Calculated properties

According to r2SCAN meta-GGA, Si: the Si(001) surface with 1 As, 1 P and 3 H added, structure 8e0396 has an energy difference ΔE with respect to the starting configuration of -0.42 eV.